First-principles data

Within GGA-PBEsol, Mg-Nb co-doped wurtzite GaN with 33.3% Mg and 16.7% Nb on the cation sites (stress-free, one quasi-random Ga24Mg16Nb8N48 cell, single domain) (remark: the same calculation in r2SCAN+rVV10 missed its lab check) is found to have a piezo coefficient d33 of 14.9 pm/V, a piezo coefficient d31 of -5.2 pm/V, a piezo coefficient d15 of -3.0 pm/V and a clamped-film piezoelectric coefficient d33,f along c of 9.55 pm/V.